{"compound": "DyNi2B2C", "space_group": "I4/mmm", "method": "r2SCAN", "remark": "4f moments left out", "total magnetic moment per atom [μ_B/atom]": 0.00}
{"compound": "BaSr2O3", "space_group": "P-3m1", "method": "HSE06", "total magnetic moment per atom [μ_B/atom]": 0.00}
{"compound": "MgZnB2O5", "space_group": "No. 2", "method": "HSE06", "total magnetic moment per atom [μ_B/atom]": 0.00}
{"compound": "Sc2InSn3", "space_group": "No. 141", "method": "r2SCAN", "total magnetic moment per atom [μ_B/atom]": 0.00}
{"compound": "ethanedinitrile", "space_group": "No. 61", "method": "r2SCAN+rVV10", "total magnetic moment per atom [μ_B/atom]": 0.00}
{"compound": "Ru2Ir", "space_group": "No. 139", "method": "r2SCAN", "total magnetic moment per atom [μ_B/atom]": 0.00}
{"compound": "SrUF6", "space_group": "Fm-3m", "method": "r2SCAN+rVV10", "remark": "the magnetic order is undecided", "total magnetic moment per atom [μ_B/atom]": 0.25}
{"compound": "Sr2AgO2Cl", "space_group": "No. 166", "method": "r2SCAN", "total magnetic moment per atom [μ_B/atom]": 0.00}
{"compound": "Sr4Pd5Zn3", "space_group": "P-6m2", "method": "r2SCAN", "total magnetic moment per atom [μ_B/atom]": 0.00}
{"compound": "Ru2Zn2B", "space_group": "No. 63", "method": "r2SCAN", "remark": "the magnetic order is undecided", "total magnetic moment per atom [μ_B/atom]": 0.00}
{"compound": "orthorhombic europium manganite", "method": "r2SCAN", "remark": "the magnetic order is undecided", "total magnetic moment per atom [μ_B/atom]": 0.57}
{"compound": "Ca5Ga2Bi6", "space_group": "No. 55", "method": "r2SCAN+rVV10", "total magnetic moment per atom [μ_B/atom]": 0.00}
{"compound": "3R beta-copper thiocyanate", "method": "r2SCAN", "total magnetic moment per atom [μ_B/atom]": 0.00}
{"compound": "LiCuIn2S4", "space_group": "No. 82", "method": "r2SCAN", "total magnetic moment per atom [μ_B/atom]": 0.00}
{"compound": "Sc5As4S", "space_group": "No. 71", "method": "r2SCAN", "total magnetic moment per atom [μ_B/atom]": 0.00}
{"compound": "ScVSi", "space_group": "No. 71", "method": "r2SCAN+rVV10", "total magnetic moment per atom [μ_B/atom]": 0.11}
{"compound": "GeF3", "space_group": "No. 225", "method": "r2SCAN", "total magnetic moment per atom [μ_B/atom]": 0.00}
{"compound": "TmAgTe2", "space_group": "No. 164", "method": "r2SCAN+rVV10", "remark": "4f moments left out", "total magnetic moment per atom [μ_B/atom]": 0.00}
{"compound": "ZrNb3In2C2", "space_group": "P3m1", "method": "r2SCAN", "total magnetic moment per atom [μ_B/atom]": 0.00}
{"compound": "Au2BiSb3", "space_group": "No. 148", "method": "r2SCAN+rVV10", "total magnetic moment per atom [μ_B/atom]": 0.00}
{"compound": "CoGa15Si8Te8", "space_group": "C2", "method": "r2SCAN+rVV10", "total magnetic moment per atom [μ_B/atom]": 0.00}
{"compound": "YHf3N4", "space_group": "No. 194", "method": "r2SCAN", "total magnetic moment per atom [μ_B/atom]": 0.00}
{"compound": "Mg3PON3", "space_group": "No. 31", "method": "r2SCAN+rVV10", "total magnetic moment per atom [μ_B/atom]": 0.00}
{"compound": "ZrSnS3", "space_group": "No. 62", "method": "HSE06+D3", "total magnetic moment per atom [μ_B/atom]": 0.00}
{"compound": "SrAg2", "space_group": "No. 74", "method": "r2SCAN+rVV10", "total magnetic moment per atom [μ_B/atom]": 0.00}
{"compound": "TiVB4", "space_group": "No. 191", "method": "r2SCAN", "total magnetic moment per atom [μ_B/atom]": 0.00}
{"compound": "La2AlGe2", "space_group": "No. 71", "method": "r2SCAN", "total magnetic moment per atom [μ_B/atom]": 0.13}
{"compound": "K2TeBr2Cl4", "space_group": "No. 14", "method": "r2SCAN+rVV10", "total magnetic moment per atom [μ_B/atom]": 0.00}
{"compound": "La3Zn2Sn2", "space_group": "No. 71", "method": "r2SCAN+rVV10", "total magnetic moment per atom [μ_B/atom]": 0.00}
{"compound": "NiSi64", "space_group": "No. 166", "method": "r2SCAN", "total magnetic moment per atom [μ_B/atom]": 0.00}
{"compound": "Cu12(CO4)(PO4)3", "space_group": "P3m1", "method": "r2SCAN", "remark": "the magnetic order is undecided", "total magnetic moment per atom [μ_B/atom]": 0.03}
{"compound": "barite-type potassium chlorate(VII)", "method": "r2SCAN", "total magnetic moment per atom [μ_B/atom]": 0.00}